First-principles data

Task: estimate the PBEsol on HSE06 geometries result for the (Si<sub>Ga</sub> + V<sub>Ga</sub>) complex in wurtzite GaN (charge +1, spin 3/2, about C1 symmetry, nucleus: Ga with 4 N at 1.93 to 1.94 Å, 1.93 Å from the atom with the most spin) (remark: a state with opposed spins is lower; the ground state is unsure; the isotropic part lacks core polarization).
Answer: isotropic hyperfine parameter a(⁶⁹Ga) -30.5 MHz and axial hyperfine coupling constant b of ⁶⁹Ga (with A∥ = a + 2b) -0.76 MHz